Computed values

Q: What does r2SCAN give for Ag8SbAsP [C2, monoclinic]?
A: The volume is 19.3 Å³ per atom.

Q: What does rVV10 give for a sheet of SiSbTe3 [R-3] (4 layers)?
A: The ionization energy is 4.87 eV.

Task: estimate the r2SCAN result for a neutral N monovacancy (site 1 of 6) in GaIn5N6 [Cm, monoclinic] (supercell size: 36 atoms).
Answer: calculated widest gap near the Fermi level 1.222 eV and calculated gap between filled and empty levels 0.000 eV

Q: What does r2SCAN give for a neutral O monovacancy (next to 2 Hf and 1 Nb) in NbHf2TiO8 [Cmmm, orthorhombic] (24-site supercell, all Δμ = 0 relative to the elemental phases) (remark: doubtful: the cell's symmetry or starting geometry may have kept it from a lower structure)?
A: The formation energy is 7.10 eV.